First-principles data

crystal & system & functional & remark & calculated E$_{g}$ (counting any defect levels) [eV] \\
\hline
lutetium-doped wurtzite GaN (25% of cation sites) & σ = 0, single SQS configuration, Ga$_{36}$Lu$_{12}$N$_{48}$ & HSE06 on r²SCAN+rVV10 geometries & this method missed its lab check & 3.23 \\